| compound | symmetry | system | method | result |
|---|---|---|---|---|
| Sr2CuNiN2 | Pmmm | - | r2SCAN | average volume per atom 16.9 Å³ per atom |
| orthorhombic LaInO3 | Pnma | (100)-oriented surface | r2SCAN | surface energy γ 1.16 J/m2 |
| Y3Pt | Pnma | - | r2SCAN | largest local moment 0.06 μB; μ_0M_s 0.06 T; Fermi-level spin polarization magnitude 15 %; energetic preference for ferromagnetism over the lowest-lying alternative ordering 8 meV per magnetic atom |
| ordered Cd0.2Zn0.8Se0.8S0.2 | Imm2 | - | HSE06 | calculated minimum direct energy gap 2.30 eV |
| CoAlF5 | Immm | (010) surface | r2SCAN | surface energy γ 0.79 J/m2 |
| BaMgCrF7 | P21/c | (110)-oriented surface | r²SCAN+U | surface energy γ 0.62 J/m2 |
| L12 MnZn3 | Pm-3m | (100) surface | r2SCAN | surface energy γ 1.39 J/m2 |
| SrGa2O4 | C2 | - | r2SCAN | optical dielectric constant calculated with r2SCAN 3.18 |